Simulation summary

A 2D form of Sb₆SeTe₈ (#12) (2 layers) was studied in r²SCAN+rVV10, where its electron affinity (EA) equals 4.33 eV.
Within GGA-PBEsol, HfGa₃ (#69) is found to have a R(589 nm) of 59.49 %, a n(589 nm) of 5.677, a k (589 nm) of 3.386, a n(193 nm) of 1.034 and a k (193 nm) of 2.815.
HgAlBSnO₆ (#146) was studied in LDA (remark: doubtful: it includes the strain energy of another functional's geometry), where its enthalpy of formation equals -2.00 eV atom⁻¹.
The (110) facet of chalcopyrite CdSnSb₂ (9.2 Å film) was studied in SCAN+rVV10 (remark: doubtful: it includes the strain energy of another functional's geometry), where its surface energy equals 0.55 J/m2.
The (010) surface of ScIn2GaN4 (Cm) (6.4 Å film) was studied in HISS, where its theoretical Eg (direct) equals 1.295 eV.
HfTi₂Ir₂PdZnIn₂ (#38) was studied in WC, where its electronic density of states near the Fermi level (within about 0.4 eV) equals 0.555 states/eV per atom.
Neutral interstitial K in K₂PdNiH₆ (#164) (30-atom cell, from the pure elements) was studied in HSE06 (remark: doubtful: it includes the strain energy of another functional's geometry), where its E_f equals 0.98 eV.
The (101̄0) facet of PbAl₂ZrO₆ (#164) (6.0 Å film) was studied in r²SCAN, where its electron affinity (EA) equals 3.00 eV.
Co₂Pd₄Ni₅ (#12) was studied in r²SCAN, where its a-axis length equals 13.09 Å, its lattice constant b equals 3.690 Å, its cell parameter along the c axis equals 5.838 Å, its volumetric mass density equals 10.26 g/cm3, its mean nearest-neighbor separation equals 2.484 Å and its cell angle beta (conventional cell) equals 105.9 degrees.
Within r²SCAN+SOC, the (110) surface of L10 CoNi (P4/mmm) (5.1 Å film) is found to have a work function Φ of 4.67 eV.
Within r²SCAN, ordered Cd₀.₂₅Hg₀.₇₅S₀.₇₅Se₀.₂₅ (#38) is found to have an a-axis length of 4.237 Å, a lattice constant b of 8.465 Å, a cell parameter along the c axis of 11.97 Å, a volumetric mass density of 6.878 g/cm3, a mean nearest-neighbor separation of 2.573 Å and an average bond length from Hg to its 4 closest atoms of 2.595 Å.
Fe incorporated on the Co sublattice (site 1 of 2) in Co₂AgCu₄ (#160) (25% Fe) was studied in r²SCAN, where its electronic density of states near the Fermi level (within about 0.4 eV) equals 0.497 states/eV per atom, its spin polarization P close to the Fermi level equals -45.10 %, its total spin moment per cell equals 8.647 μB and its largest local magnetic moment (spin contribution) equals 2.985 μB.
Within GGA-PBEsol, a neutral Cl vacancy defect in double perovskite cesium sodium iron chloride (30-atom cell, from the pure elements) is found to have an E_f of 1.25 eV.
A neutral Cu vacancy defect (next to 6 Cu, 5 La and 1 Zn) in La₃Cu₈Zn (#156) (36-atom cell) was studied in r²SCAN+SOC, where its electronic density of states near the Fermi level (within about 0.4 eV) equals 0.543 states/eV per atom.
Within MS0, C incorporated on the N sublattice (next to 2 Al, 3 In and 1 Sc) in ordered Sc₀.₂₅In₀.₅Al₀.₂₅N (#10) (1 in 16) (remark: doubtful: it includes the strain energy of another functional's geometry) is found to have a substitution energy E_sub of 3.40 eV.
Within r²SCAN, ordered CoSbTe₀.₇₅S₀.₂₅ (#1) is found to have an enthalpy of formation of -0.21 eV atom⁻¹.